First-principles data

Q: What does r²SCAN with semicore states give for an O atom (bonded to 2 In, 1 Ga and 1 Zn at 1.94 to 2.16 Å) in amorphous phase of In-Ga-Zn-O with 1:4:1 cation stoichiometry (defect-free, melt-quenched sample 4) (remark: such values missed their lab check; a learned potential made the glass)?
A: The ¹⁷O quadrupolar coupling constant C_Q is 2.00 MHz.

Task: estimate the HSE06 on r²SCAN geometries result for an O atom (bonded to 1 In and 2 Ga; 2.93 Å from the defect) at an O vacancy (charge 0; the missing O was bonded to 2 Ga and 1 Zn; nearest metals Ga at 1.5 Å, Ga at 1.5 Å, Zn at 2.0 Å, Ga at 2.9 Å and Zn at 3.5 Å) in amorphous phase of In-Ga-Zn-O with 1:3:2 cation stoichiometry (remark: such values missed their lab check; a learned potential made the glass).
Answer: ¹⁷O quadrupolar coupling constant C_Q 4.78 MHz

Q: What does HSE06 on r²SCAN geometries give for an O atom (bonded to 3 Zn; to 4 Zn without the defect; 2.07 Å from the defect) at interstitial H (charge -1; as a hydroxyl; nearest metals Zn at 2.4 Å, Zn at 2.4 Å, Zn at 2.5 Å, Zn at 2.6 Å and Zn at 2.6 Å) in amorphous In-Zn mixed oxide with a molar In-to-Zn ratio of 1:5 (remark: such values missed their lab check; a learned potential made the glass; it may ionize in a larger cell; metals trap two of the electrons, and in HSE06 such forms are almost never as stable as charge +1; includes a lasting rearrangement of the glass)?
A: The ¹⁷O quadrupolar coupling constant C_Q is 3.26 MHz.

Q: What does LAK on r²SCAN geometries give for an O atom (bonded to 4 In at 2.17 to 2.26 Å) in amorphous In-Zn mixed oxide with a molar In-to-Zn ratio of 2:1 (defect-free, melt-quenched sample 4) (remark: such values missed their lab check; a learned potential made the glass; the sign means little, as η is near 1)?
A: The ¹⁷O quadrupolar coupling constant C_Q is 1.54 MHz.

Task: estimate the r²SCAN result for an O atom (bonded to 1 Ga and 3 Zn; 3.02 Å from the defect) at an O vacancy holding one H (charge +1; as H on metal; the missing O was bonded to 1 Ga and 2 Zn; nearest metals Ga at 1.8 Å, Zn at 1.9 Å, Zn at 2.6 Å, Zn at 3.4 Å and Ga at 3.4 Å) in amorphous Ga-Zn mixed oxide with a molar Ga-to-Zn ratio of 1:2 (remark: such values missed their lab check; a learned potential made the glass; the sign means little, as η is near 1).
Answer: ¹⁷O quadrupolar coupling constant C_Q 2.36 MHz and asymmetry η_Q of the quadrupole coupling tensor 0.95

Task: estimate the r²SCAN result for an O atom (bonded to 2 In and 1 Ga; 3.29 Å from the defect) at an O vacancy holding one H (charge -1; as H on metal; the missing O was bonded to 2 In and 2 Ga; nearest metals In at 1.6 Å, In at 2.1 Å, Ga at 2.2 Å, Ga at 2.3 Å and Zn at 3.4 Å) in amorphous phase of In-Ga-Zn-O with 2:3:1 cation stoichiometry (remark: such values missed their lab check; a learned potential made the glass; metals trap two of the electrons, and in HSE06 such forms are almost never as stable as charge +1).
Answer: ¹⁷O quadrupolar coupling constant C_Q 3.95 MHz and asymmetry η_Q of the quadrupole coupling tensor 0.42

Q: What does HSE06 on r²SCAN geometries give for an O atom (bonded to 3 Ga; 3.31 Å from the defect) at interstitial H (charge -1; as a hydroxyl; nearest metals Ga at 2.3 Å, Ga at 2.3 Å, Ga at 2.4 Å, Ga at 2.5 Å and Ga at 2.9 Å) in glassy Ga2O3 (remark: such values missed their lab check; a learned potential made the glass; metals trap two of the electrons; includes a lasting rearrangement of the glass)?
A: The ¹⁷O quadrupolar coupling constant C_Q is 4.57 MHz.

Q: What does r²SCAN with semicore states give for an O atom (bonded to 2 Ga and 1 Zn at 1.83 to 1.95 Å) (the lower in coupling of 2 such) in amorphous Ga-Zn mixed oxide with a molar Ga-to-Zn ratio of 2:1 (defect-free, melt-quenched sample 5) (remark: such values missed their lab check; a learned potential made the glass)?
A: The ¹⁷O quadrupolar coupling constant C_Q is -4.37 MHz.

Task: estimate the LAK on r²SCAN geometries result for an O atom (bonded to 3 In; 3.90 Å from the defect) at an O vacancy holding one H (charge -1; as H on metal; the missing O was bonded to 4 In; nearest metals In at 1.8 Å, In at 2.1 Å, In at 2.5 Å, In at 2.5 Å and Ga at 3.4 Å) in amorphous phase of In-Ga-Zn-O with 4:1:1 cation stoichiometry (remark: such values missed their lab check; a learned potential made the glass; it may ionize in a larger cell; metals trap two of the electrons, and in HSE06 such forms are almost never as stable as charge +1).
Answer: ¹⁷O quadrupolar coupling constant C_Q 4.31 MHz

Q: What does LAK on r²SCAN geometries give for an O atom (bonded to 2 In and 1 Ga; 1.82 Å from the defect) at interstitial H (charge -1; as a hydroxyl; nearest metals Ga at 2.4 Å, Ga at 2.4 Å, Ga at 2.5 Å, In at 2.6 Å and Ga at 3.1 Å) in amorphous In-Ga mixed oxide with a molar In-to-Ga ratio of 1:2 (remark: such values missed their lab check; a learned potential made the glass; metals trap two of the electrons, and in HSE06 such forms are almost never as stable as charge +1; includes a lasting rearrangement of the glass)?
A: The ¹⁷O quadrupolar coupling constant C_Q is 3.91 MHz.

Q: What does LAK on r²SCAN geometries give for an O atom (bonded to 1 In, 1 Ga and 2 Zn; 3.94 Å from the defect) at interstitial H (charge -1; as H on metal; nearest metals Zn at 1.7 Å, Zn at 1.7 Å, Zn at 3.1 Å, Zn at 3.1 Å and Zn at 3.3 Å) in amorphous In-Ga-Zn oxide (In:Ga:Zn = 1:3:6) (remark: such values missed their lab check; a learned potential made the glass; usually not the lowest form at this charge)?
A: The ¹⁷O quadrupolar coupling constant C_Q is 2.12 MHz.

Task: estimate the r²SCAN with semicore states result for an O atom (bonded to 2 In and 3 Zn at 2.08 to 2.29 Å) in amorphous In-Zn mixed oxide with a molar In-to-Zn ratio of 1:2 (defect-free, melt-quenched sample 7) (remark: such values missed their lab check; a learned potential made the glass).
Answer: ¹⁷O quadrupolar coupling constant C_Q -2.57 MHz

Q: What does LAK on r²SCAN geometries give for an O atom (bonded to 3 In and 1 Ga; 3.01 Å from the defect) at two interstitial H from a split H2 (charge 0; as one H on metal and a hydroxyl; the metals nearest to either H are In at 1.7 Å, Ga at 2.5 Å, In at 2.7 Å, In at 2.8 Å and In at 3.0 Å) in amorphous In-Ga mixed oxide with a molar In-to-Ga ratio of 2:1 (remark: such values missed their lab check; a learned potential made the glass)?
A: The ¹⁷O quadrupolar coupling constant C_Q is 2.19 MHz.

Q: What does LAK on r²SCAN geometries give for an O atom (bonded to 1 In and 3 Zn; 3.05 Å from the defect) at interstitial H (charge -1; as H on metal; nearest metals Zn at 1.6 Å, In at 1.9 Å, Zn at 2.2 Å, In at 3.2 Å and In at 3.2 Å) in amorphous In-Zn mixed oxide with a molar In-to-Zn ratio of 1:1 (remark: such values missed their lab check; a learned potential made the glass; usually not the lowest form at this charge; the sign means little, as η is near 1)?
A: The ¹⁷O quadrupolar coupling constant C_Q is -0.73 MHz.

Q: What does HSE06 on r²SCAN geometries give for an O atom (bonded to 3 In and 1 Zn; 3.62 Å from the defect) at an O vacancy (charge +2; the missing O was bonded to 4 In; nearest metals In at 2.0 Å, In at 2.2 Å, In at 2.3 Å, In at 2.3 Å and Ga at 3.4 Å) in amorphous phase of In-Ga-Zn-O with 10:1:1 cation stoichiometry (remark: such values missed their lab check; a learned potential made the glass; the sign means little, as η is near 1)?
A: The ¹⁷O quadrupolar coupling constant C_Q is 3.03 MHz.

Task: estimate the r²SCAN result for an O atom (bonded to 1 Ga and 3 Zn; 3.14 Å from the defect) at an O vacancy holding two H (charge +2; as one H on metal and a hydroxyl; the missing O was bonded to 4 Zn; nearest metals Zn at 1.9 Å, Zn at 1.9 Å, Zn at 2.3 Å, Zn at 2.9 Å and Zn at 3.1 Å) in amorphous Ga-Zn mixed oxide with a molar Ga-to-Zn ratio of 1:5 (remark: such values missed their lab check; a learned potential made the glass).
Answer: ¹⁷O quadrupolar coupling constant C_Q -3.46 MHz and asymmetry η_Q of the quadrupole coupling tensor 0.80

Q: What does r²SCAN give for an O atom (bonded to 4 In; 2.28 Å from the defect) at interstitial H (charge -1; as H on metal; nearest metals In at 1.7 Å, In at 2.0 Å, In at 3.0 Å, In at 3.3 Å and In at 3.4 Å) in amorphous In-Ga mixed oxide with a molar In-to-Ga ratio of 3:1 (remark: such values missed their lab check; a learned potential made the glass; usually not the lowest form at this charge)?
A: The ¹⁷O quadrupolar coupling constant C_Q is -2.05 MHz and the asymmetry η_Q of the quadrupole coupling tensor is 0.09.

Task: estimate the HSE06 on r²SCAN geometries result for an O atom (bonded to 2 In, 1 Ga and 1 Zn; 2.78 Å from the defect) at an O vacancy holding two H (charge 0; as two H on metals; the missing O was bonded to 2 In and 2 Zn; nearest metals In at 2.0 Å, Zn at 2.0 Å, Zn at 2.2 Å, In at 2.7 Å and Ga at 3.3 Å) in a-InGaZnO4 (cooling rate 3 K/ps) (remark: such values missed their lab check; a learned potential made the glass).
Answer: ¹⁷O quadrupolar coupling constant C_Q -3.08 MHz

Task: estimate the LAK on r²SCAN geometries result for an O atom (bonded to 1 In, 2 Ga and 1 Zn; 3.13 Å from the defect) at an O vacancy (charge 0; the missing O was bonded to 3 In and 1 Zn; nearest metals In at 1.9 Å, Zn at 1.9 Å, In at 2.1 Å, In at 3.2 Å and Zn at 3.5 Å) in amorphous phase of In-Ga-Zn-O with 3:2:1 cation stoichiometry (remark: such values missed their lab check; a learned potential made the glass; it may ionize in a larger cell).
Answer: ¹⁷O quadrupolar coupling constant C_Q 0.90 MHz

Q: What does LAK on r²SCAN geometries give for an O atom (bonded to 1 In and 2 Zn; 3.61 Å from the defect) at interstitial H (charge -1; as H on metal; nearest metals In at 1.8 Å, Zn at 2.5 Å, Zn at 2.6 Å, Zn at 2.7 Å and Zn at 3.2 Å) in amorphous In-Zn oxide (In:Zn = 1:3) (remark: such values missed their lab check; a learned potential made the glass; usually not the lowest form at this charge)?
A: The ¹⁷O quadrupolar coupling constant C_Q is 4.12 MHz.

Task: estimate the LAK on r²SCAN geometries result for an O atom (bonded to 2 In and 2 Zn; 3.11 Å from the defect) at an O vacancy holding one H (charge +1; as H on metal; the missing O was bonded to 1 In and 2 Zn; nearest metals Zn at 1.9 Å, Zn at 2.0 Å, In at 2.3 Å, Zn at 2.8 Å and Zn at 3.1 Å) in amorphous phase of In-Ga-Zn-O with 5:1:6 cation stoichiometry (remark: such values missed their lab check; a learned potential made the glass; includes a lasting rearrangement of the glass).
Answer: ¹⁷O quadrupolar coupling constant C_Q 1.89 MHz

Task: estimate the LAK on r²SCAN geometries result for an O atom (bonded to 3 In and 1 Zn; 3.51 Å from the defect) at interstitial H (charge -1; as a hydroxyl; nearest metals Ga at 2.4 Å, In at 2.5 Å, In at 2.6 Å, Ga at 2.9 Å and In at 3.1 Å) in amorphous phase of In-Ga-Zn-O with 3:1:1 cation stoichiometry (remark: such values missed their lab check; a learned potential made the glass; it may ionize in a larger cell; metals trap two of the electrons, and in HSE06 such forms are almost never as stable as charge +1; includes a lasting rearrangement of the glass).
Answer: ¹⁷O quadrupolar coupling constant C_Q 2.74 MHz

Task: estimate the r²SCAN result for an O atom (bonded to 2 Ga and 1 Zn; 1.62 Å from the defect) at interstitial H (charge +1; as a hydroxyl; nearest metals Ga at 2.4 Å, Ga at 2.4 Å, Ga at 2.6 Å, Zn at 2.7 Å and Zn at 3.1 Å) in amorphous Ga-Zn mixed oxide with a molar Ga-to-Zn ratio of 5:1 (remark: such values missed their lab check; a learned potential made the glass).
Answer: ¹⁷O quadrupolar coupling constant C_Q 3.46 MHz and asymmetry η_Q of the quadrupole coupling tensor 0.61

Q: What does r²SCAN give for an O atom (bonded to 1 In and 2 Ga; 3.09 Å from the defect) at interstitial H (charge +1; as a hydroxyl; nearest metals Ga at 2.5 Å, Ga at 2.6 Å, In at 2.8 Å, Ga at 2.8 Å and Ga at 2.8 Å) in amorphous In-Ga mixed oxide with a molar In-to-Ga ratio of 1:5 (remark: such values missed their lab check; a learned potential made the glass; includes a lasting rearrangement of the glass)?
A: The ¹⁷O quadrupolar coupling constant C_Q is 6.00 MHz and the asymmetry η_Q of the quadrupole coupling tensor is 0.08.

Task: estimate the LAK on r²SCAN geometries result for an O atom (bonded to 2 Ga and 1 Zn; 3.78 Å from the defect) at an O vacancy holding two H (charge 0; as two H on metals; the missing O was bonded to 2 Ga and 1 Zn; nearest metals Ga at 1.7 Å, Ga at 2.9 Å, Ga at 3.1 Å, Zn at 3.6 Å and Ga at 3.7 Å) in amorphous Ga-Zn oxide (Ga:Zn = 1:1) (remark: such values missed their lab check; a learned potential made the glass; includes a lasting rearrangement of the glass).
Answer: ¹⁷O quadrupolar coupling constant C_Q 4.94 MHz

Task: estimate the LAK on r²SCAN geometries result for an O atom (bonded to 4 In; 2.66 Å from the defect) at an O vacancy holding two H (charge +2; as one H on metal and a hydroxyl; the missing O was bonded to 4 In; nearest metals In at 2.1 Å, In at 2.1 Å, In at 2.4 Å, In at 2.6 Å and In at 3.5 Å) in amorphous In2O3 (remark: such values missed their lab check; a learned potential made the glass).
Answer: ¹⁷O quadrupolar coupling constant C_Q -1.55 MHz

Task: estimate the r²SCAN result for an O atom (bonded to 1 In and 2 Zn; 3.83 Å from the defect) at an O vacancy with one H 2.3 Å away (charge -1; as H on metal; the missing O was bonded to 2 In and 1 Zn; the metals nearest to the vacant site are In at 1.6 Å, In at 1.8 Å, Zn at 2.3 Å, Zn at 2.8 Å and Zn at 3.3 Å) in amorphous phase of In-Ga-Zn-O with 2:1:2 cation stoichiometry (remark: such values missed their lab check; a learned potential made the glass; metals trap two of the electrons, and in HSE06 such forms are almost never as stable as charge +1).
Answer: ¹⁷O quadrupolar coupling constant C_Q 4.68 MHz and asymmetry η_Q of the quadrupole coupling tensor 0.61